Simulation summary

* intermetallic TiVPd<sub>4</sub> [C2/m, No. 12]: MACE-MPA-0 (machine-learned potential) (remark: without LO-TO splitting) highest Γ-point phonon frequency 201 cm-1
* C<sub>28</sub>H<sub>30</sub>O<sub>2</sub>S<sub>2</sub> [P-1, No. 2], under an applied pressure of 1.5 GPa: HSE06+D3(BJ) lowest ω<sub>opt</sub>(Γ) (< 0 if imaginary) 45.16 cm-1
* C10H24N2NiO6 [C2], at 3 GPa: PBEsol+DMFT largest persistent d-electron local moment in the paramagnet 1.849 μB, maximum equal-time d-shell moment 1.891 μB
* double perovskite Sr2AlTaO6 [Fm-3m], +1.5% biaxial strain in the (110) plane: DFT-LDA harmonic mean of the directional hole effective masses 1.131 m0, energy relative to the unstrained structure 5.817 meV/atom, average in-plane stress (tensile positive) 5.713 GPa